Relaxed structures from a DFT study of a free-standing 0.8 nm thick (100) film of CuAl2 (I4/mcm); 8 atomic layers, both faces Al-terminated and cut 1.09 Å above the next Al layer, with 3.5 O atoms/nm² adsorbed in an ordered layer on the top face

They can include metastable forms, forms that only their symmetry keeps from distorting, and reference structures, such as a clean host or a free molecule. Many lattices were held, and may come from another functional.

A film (12 Al, 4 Cu and 1 O atoms), relaxed in PBEsol:
17
Lattice="4.7938 0 0 0 5.995 0 0 0 22.1" pbc="T T F"
Al 4.706 1.992 7.665
Al 2.344 3.87 7.656
Al 2.324 0.914 8.437
Al 4.722 4.965 8.46
Cu 1.121 2.939 9.692
Cu 3.516 2.918 9.745
Al 4.731 0.86 10.433
Al 2.341 5.017 10.391
Al 2.291 2.07 11.753
Al 4.726 3.778 11.771
Cu 1.147 5.918 12.39
Cu 3.526 5.901 12.434
Al 2.317 4.059 13.849
Al 0.004 2.557 14.295
Al 2.43 1.146 14.353
Al 4.775 5.607 14.558
O 0.848 4.059 15.039

A film (12 Al, 4 Cu and 1 O atoms), relaxed in PBEsol:
17
Lattice="4.7938 0 0 0 5.995 0 0 0 22.1" pbc="T T F"
Al 0.017 2.097 7.562
Al 2.354 3.898 7.568
Al 2.412 0.953 8.43
Al 4.762 5.037 8.44
Cu 3.576 2.994 9.608
Cu 1.179 2.99 9.657
Al 4.744 0.931 10.444
Al 2.4 5.057 10.437
Al 2.377 2.033 11.625
Al 4.752 3.943 11.629
Cu 1.171 5.981 12.422
Cu 3.567 5.988 12.599
Al 4.634 2.135 13.64
Al 2.453 3.865 13.629
Al 2.242 1.017 14.538
Al 0.111 5.046 14.565
O 1.124 0.111 15.546

A film (12 Al, 4 Cu and 1 O atoms), relaxed in PBEsol:
17
Lattice="4.7938 0 0 0 5.995 0 0 0 22.1" pbc="T T F"
Al 0 1.97 7.588
Al 2.368 3.802 7.583
Al 2.409 0.887 8.39
Al 4.746 4.924 8.385
Cu 1.162 2.92 9.653
Cu 3.577 2.889 9.651
Al 2.422 4.963 10.32
Al 4.768 0.822 10.371
Al 2.356 1.896 11.557
Al 4.734 3.623 11.812
Cu 1.186 5.79 12.269
Cu 3.578 5.829 12.42
Al 2.346 3.929 13.593
Al 2.468 1.196 14.199
Al 4.772 2.587 14.436
Al 0.095 5.469 14.496
O 0.887 1.079 15.097

A film (12 Al, 4 Cu and 1 O atoms), relaxed in PBEsol:
17
Lattice="4.7938 0 0 0 5.995 0 0 0 22.1" pbc="T T F"
Al 4.77 2.125 7.625
Al 2.342 3.959 7.63
Al 2.392 1.004 8.426
Al 4.727 5.041 8.432
Cu 1.182 3.008 9.693
Cu 3.56 3.038 9.691
Al 4.718 0.966 10.364
Al 2.37 5.105 10.412
Al 4.783 4.032 11.595
Al 2.404 2.303 11.852
Cu 1.159 0.131 12.311
Cu 3.56 0.094 12.465
Al 4.789 1.989 13.627
Al 4.66 4.712 14.239
Al 2.244 0.433 14.542
Al 2.355 3.314 14.494
O 1.447 4.828 15.142

A film (12 Al, 4 Cu and 1 O atoms), relaxed in r2SCAN:
17
Lattice="4.7938 0 0 0 5.995 0 0 0 22.1" pbc="T T F"
Al 4.775 2.12 7.658
Al 2.337 3.967 7.665
Al 2.397 1.003 8.422
Al 4.726 5.037 8.437
Cu 1.184 2.998 9.712
Cu 3.558 3.034 9.706
Al 4.708 0.963 10.353
Al 2.368 5.104 10.402
Al 4.78 4.056 11.579
Al 2.403 2.31 11.875
Cu 1.157 0.149 12.295
Cu 3.561 0.099 12.466
Al 4.783 2.003 13.605
Al 4.669 4.69 14.214
Al 2.241 0.429 14.526
Al 2.362 3.294 14.526
O 1.452 4.824 15.099

A film (12 Al, 4 Cu and 1 O atoms), relaxed in PBEsol:
17
Lattice="4.7938 0 0 0 5.995 0 0 0 22.1" pbc="T T F"
Al 4.694 2.043 7.599
Al 2.41 4.028 7.611
Al 2.304 0.981 8.398
Al 0.011 5.075 8.366
Cu 1.153 3.027 9.596
Cu 3.558 3.038 9.655
Al 4.76 0.93 10.377
Al 2.339 5.098 10.409
Al 2.33 2.036 11.574
Al 4.774 3.917 11.689
Cu 3.566 0.025 12.336
Cu 1.177 5.958 12.548
Al 0.06 2.102 13.671
Al 2.478 3.918 13.744
Al 2.441 0.945 14.523
Al 4.645 5.387 14.598
O 1.572 2.57 14.682

A film (12 Al, 4 Cu and 1 O atoms), relaxed in r2SCAN:
17
Lattice="4.7938 0 0 0 5.995 0 0 0 22.1" pbc="T T F"
Al 4.665 2.021 7.621
Al 2.368 4.039 7.638
Al 2.269 0.975 8.421
Al 4.766 5.062 8.368
Cu 1.12 3.024 9.606
Cu 3.528 3.026 9.648
Al 4.735 0.916 10.361
Al 2.324 5.077 10.417
Al 2.304 1.961 11.518
Al 4.742 3.899 11.687
Cu 3.572 0.01 12.343
Cu 1.18 5.927 12.563
Al 0.109 2.114 13.671
Al 2.602 3.953 13.761
Al 2.466 0.966 14.503
O 1.647 2.612 14.601
Al 4.667 5.495 14.65
